Formula, System, Functional, Remark, "E(+3/+1) − EV, with EV of amorphous In2O3 [eV]"
Si-on-In substitutional defect near the amorphous HfO2/amorphous In2O3 heterointerface, "a-In2O3 side of interface 1, d = 3.1 Å", TASK, one site in one model; the glass itself may hold the carrier; includes a wider rearrangement of the stack; the same calculation in HSE06 missed its lab check, 0.42